Calculated properties

free-standing rhombohedral (R3) HfO₂(111) slab with 5 cation layers, indexed on a 5.1 × 5.1 × 5.1 Å cell, bare, faces named by its polarization as cut | r2SCAN+rVV10 (remark: not checked against measurements; the film left that phase as it relaxed, and what it became depends on the search) | cation interlayer distance d_1,2, counted from the positive polar face: 2.973 Å | cation interlayer distance d_2,3, counted from the positive polar face: 2.985 Å | cation interlayer distance d_3,4, counted from the positive polar face: 2.986 Å | cation interlayer distance d_4,5, counted from the positive polar face: 2.973 Å